{"compound": "Ge", "space_group": "Fd-3m", "system": "Se on Ge's site at the perfect screw dislocation, Burgers vector 1/2⟨110⟩, line along ⟨110⟩, core structure: glide set, reconstructed with a double period, one defect per 16.1 Å of line", "method": "dielectric-dependent r²SCAN hybrid on r²SCAN geometries", "remark": "the same calculation in r2SCAN missed its lab check in Si; the clean core has a lower form, which was corrected for; an electronic state is unsure", "binding energy to the dislocation, positive if they attract, Fermi level 48% of the way up the gap, charge 0 at the core and +1 in the bulk [eV]": 1.33}
{"compound": "aqueous cleavage of the Si-O bond of SiF-O at a corner of the prism Si6O9, on the edge between its two triangles, whose other corners bear H (a cluster model of SiO2) by acid hydrolysis with H3O⁺", "system": "extra explicit waters: 3, etchant: 1 M, mechanism: associative", "method": "PBE0-D3(BJ)/SMD//B3LYP-D4", "remark": "this method missed its lab check; probably too high, as the hydronium must stay beside the bond", "ΔG(separated reactants → product complex) at 25 °C [kJ mol⁻¹]": 33.6}
{"compound": "one iridium atom incorporated on the silicon sublattice in the outermost plane of the silicon-terminated (10-12) face of TaSi2", "system": "Ir shifts off the site during geometry optimization", "method": "rev-vdW-DF2", "remark": "this method missed its lab check on pure metals", "Ir_Si defect formation energy with chemical potentials from solid Ir and solid Si [eV]": 1.50, "segregation energy relative to the equivalent site 4.2 Å below the surface (negative if this site is favored) [eV]": 0.26}
{"compound": "O vacancy with 2 added H near the a-HfO2/a-SiO2 interface (model 2)", "system": "z = 1.0 Å into amorphous HfO2, with z = 0 at interface 1", "method": "HISS", "remark": "one site in one model; the same calculation in HSE06 missed its lab check", "thermodynamic charge-state transition energy (+2/0) measured from the valence band top of amorphous HfO2 [eV]": 3.84}
{"compound": "zinc-blende Si0.5Ge0.5", "system": "Co substitutional on Si, an ordered alloy, charge -1, spin 1, about Cs symmetry, nucleus: Si with 4 Ge at 2.41 to 2.42 Å, 3.85 Å from the atom with the most spin, mean of 2 alike", "method": "HSE06", "Voronoi spin population of the atom [electrons]": -0.021, "integrated s spin density inside the atomic PAW sphere [electrons]": -0.001, "Np↑ − Np↓ in the atom's PAW sphere [electrons]": -0.011}
{"compound": "non-crystalline InGaZnO4 carrying 6.9 OH per nm² of surface", "system": "F atom (in F4Mo; bonded to Mo, and to Ga of the surface) of the adsorbed product of the step O-H* + O-MoF5* → (O)2MoF4* + HF (earlier: MoF6 binds at O-H and loses F as HF), coverage = 0.86/nm2", "method": "r²SCAN ΔSCF on r²SCAN+rVV10 geometries", "remark": "its lab check passed, but had no case like this; one small patch, and a learned potential made the glass; the surface is metastable, as it has a lower form; the product may have lower forms", "binding energy Eb of the fluorine 1s level with respect to the vacuum level of the surface without adsorbates (calibrated to one measured line) [eV]": 690.34}
{"compound": "amorphous LaAlO3", "system": "one Ar atom, at one cell's bottleneck, in a ring of 4 Al, 2 La and 6 O atoms, centred 1.13 Å from the nearest atom of the undisturbed glass, closest contact Ar to O 2.59 Å", "method": "r²SCAN on r²SCAN+rVV10 geometries", "remark": "not checked against measurements; a learned potential made the glass; bonds of the glass change; counted from a lower form of the glass; a structure isn't fully relaxed", "percolation barrier for diffusion through the glass, measured from the deepest site [eV]": 3.09}
{"compound": "Co adatom on Ta(100)", "method": "r²SCAN+rVV10", "remark": "this method missed its lab check on barriers", "hopping diffusion barrier E_hop along the lowest-barrier direction [eV]": 1.206}
{"compound": "amorphous Ga-Zn oxide (Ga:Zn = 5:1)", "system": "Ga atom (bonded to 5 O; 3.84 Å from the defect) at an O vacancy holding one H (charge +1; as H on metal; the missing O was bonded to 3 Ga; nearest metals Ga at 1.9 Å, Ga at 2.0 Å, Ga at 2.1 Å, Ga at 3.0 Å and Ga at 3.5 Å)", "method": "r2SCAN", "remark": "not checked against measurements; a learned potential made the glass; without the cell's charged background, about 0.2 eV higher per unit of positive charge; with the core hole its sign may differ", "Ga 1s binding energy shift without final-state effects, relative to the Ga average in the defect-free film [eV]": 0.37, "Ga 1s binding energy shift in the initial-state approximation, relative to the same atom without the defect [eV]": 0.04}
{"compound": "aqueous conversion of [Zr(C2H3O2)2(OH)3]⁻ (distorted pentagonal bipyramidal, singlet, ligand bound by 4 carboxyl O) to [Zr(C2H3O2)2(OH)3(H2O)]⁻ (octahedral, singlet, ligand bound by 2 carboxyl O)", "system": "balanced by liquid water; ligand, in any protonation state: acetate", "method": "r²SCAN-D4/SMD//B3LYP-D4 with no outer waters", "remark": "not checked against measurements", "change in standard Gibbs free energy at 25 °C [kJ mol⁻¹]": -0.9}
{"compound": "bare GaN (10-10) substrate", "system": "surface Ga atom (bonded to 3 N, and to Cl of the adsorbate; level with the adsorbate-free surface's top heavy atom; one of 2 alike) beside intact adsorbed TiCl4, coverage = 1.01/nm2", "method": "r²SCAN ΔSCF on r²SCAN+rVV10 geometries", "remark": "its lab check passed, but had no case like this; partly dissociated, with a bond stretched by over 18%; its calibration, in a metal, may not carry over", "binding energy Eb of the gallium 2p3/2 level with respect to the vacuum level of the surface without adsorbates (calibrated to one measured line) [eV]": 1121.89}
{"compound": "the aqueous cleavage of the Si-O bond of Si(OSiH3)2(CH3)-OSiH3 (a cluster model of a low-k organosilicate) by HF2⁻ with NH4⁺", "system": "3 further explicit waters, etchant at 1 mol/L, its parts already together, an alternative to the lowest path found, associative path", "method": "ωB97M-V/SMD//B3LYP-D4", "remark": "this method missed its lab check", "effective activation Gibbs energy at 25 °C (maximum rise above the lowest preceding minimum, reactants included) [kJ mol⁻¹]": 65.8}